Simulation summary

Compound	Case	Functional	Remark	Result
InGaZnO₄ (amorphous, 6.9 surface OH per nm²)	surface O atom (bonded to H and Ga, and to Ti of the adsorbate; 0.9 Å below the adsorbate-free surface's top heavy atom) beside intact adsorbed Ti(NMe2)4, coverage 0.86 per nm²	PBEsol ΔSCF on r²SCAN+rVV10 geometries	its lab check passed, but had no case like this; one small patch, and a learned potential made the glass; the surface is metastable, as it has a lower form	O 1s XPS binding energy referred to the vacuum level of the surface before adsorption and calibrated to a single measured peak 536.04 eV; O 1s CLS relative to the substrate component 1.39 eV
Ru(0001), with a full layer of H in fcc hollows	O atom (bonded to 3 Ru of the surface; accepting an H bond from O) of reacted O3 (split into H2O2 (with H2 from the slab, on Ru) and O (on Ru)), coverage 0.99 per nm²	PBEsol ΔSCF on r²SCAN+rVV10 geometries	other products may be lower	Fermi-referenced O 1s XPS binding energy calibrated to a single measured peak 530.20 eV
hydroxylated α-Al2O3(0001), with 15.3 bridging OH per nm²	O atom (in C3H8AlO2; bonded to H and Al) of the adsorbed product of the step O-AlMe(OiPr)* + H2O → O-Al(OH)(OiPr)* + CH4 (earlier: AlMe2(OiPr) monomer binds at O-H and loses Me as CH4), coverage 0.73 per nm²	r²SCAN ΔSCF on r²SCAN+rVV10 geometries	its lab check passed, but had no case like this; the product may have lower forms	O 1s XPS binding energy referred to the vacuum level of the surface before adsorption and calibrated to a single measured peak 535.32 eV; O 1s CLS relative to the substrate component 1.08 eV; initial-state O 1s chemical shift referenced to the substrate signal -0.03 eV; ΔBE_final(O 1s) vs. substrate peak 1.11 eV
(101)-oriented α-cristobalite SiO₂ with a single-silanol surface concentration of 4.9 × 10¹⁴ cm⁻²	surface O atom (bonded to Si, and to Zr of the adsorbate; 0.4 Å below the adsorbate-free surface's top heavy atom) beside the adsorbed product of the step Zr-O-H* + HfCl4 → Zr-O-HfCl3* + HCl (earlier: ZrCl4 binds at O-H and loses Cl as HCl, then H2O replaces the grafted group's Cl with OH, releasing HCl (three times)), coverage 0.61 per nm²	HSE06 ΔSCF on r²SCAN+rVV10 geometries	its lab check passed, but had no case like this; the product may have lower forms	O 1s XPS binding energy referred to the vacuum level of the surface before adsorption and calibrated to a single measured peak 537.28 eV; O 1s CLS relative to the substrate component -0.68 eV